DFT results

BiF₃(100) on top of InP(111)A, coincidence cell 2; r2SCAN+rVV10 with HSE06 band edges; valence offset (film less substrate) -3.41 eV
Pt₂Ge(101̄1) with a ZrC(100) overlayer; r2SCAN+rVV10; work of separation 3.11 J/m²; shortest distance across 2.00 Å; contact potential -0.929 eV
Im-3m W(110) on P63mc InN(10-10); r2SCAN+rVV10; shortest distance across 1.94 Å; interface dipole 0.310 eV
PbClF(001) with a Te(101̄0) overlayer; r2SCAN+rVV10; work of separation 0.216 J/m²; shortest distance across 3.38 Å; interface dipole -0.0629 eV
InP(110) with an AlB₂(101̄1) overlayer; r2SCAN+rVV10; shortest distance across 1.93 Å; interface dipole -0.0276 eV
TiAl–Si(111) interface; r²SCAN; interface energy 0.318 J/m²
ScNiSb(110) on top of GeS(100), coincidence cell 2; r2SCAN+rVV10 with HSE06 band edges; valence offset (film less substrate) 0.985 eV; conduction offset (film less substrate) -0.343 eV
La₂SiO₅(101̄) on top of Si(100); r2SCAN+rVV10 with HSE06 band edges; valence offset (film less substrate) -3.43 eV; conduction offset (film less substrate) 1.70 eV
Cs₂SnCl₆(110) with a ZrTe₂(0001) overlayer; r2SCAN+rVV10; shortest distance across 3.52 Å; interface dipole -0.00965 eV
Li₃N(101̄0) with a Ta₂GaC(0001) overlayer; r2SCAN+rVV10; shortest distance across 1.91 Å; interface dipole 3.45 eV
arsenene monolayer contacted by VN(100); r2SCAN+rVV10; unrelaxed work of separation 0.605 J/m²; spacing 2.87 Å; work function of the contact 3.77 eV; change of vacuum level on adding the sheet 0.223 eV
Sr0.5Pb0.5HfO3/BaSnO3 on BaSnO3(001); a dielectric-dependent hybrid + spin-orbit coupling (remark: this method failed a lab check: barrier for electrons); electron barrier from the first layer into the second -2.47 eV
gallium bismuth arsenide (Ga₄Bi₃As) (P4̄3m); r2SCAN+rVV10; magnetic moment 0.0 μB/atom
KErS₂(101̄4) with a ZrRu(110) overlayer, coincidence cell 2; r2SCAN+rVV10; shortest distance across 2.46 Å; interface dipole 1.96 eV
cubic LaAlO₃(110) with a CdZnTe₂(100) [zincblende (110)] overlayer; r2SCAN+rVV10; work of separation 0.526 J/m²; shortest distance across 1.91 Å; interface dipole 0.735 eV
P42/mnm TiO2(110) on R3c Ag3AsSe3(11-20), fit 2; r2SCAN+rVV10; work of separation 0.624 J/m²; shortest distance across 2.28 Å; interface dipole 0.371 eV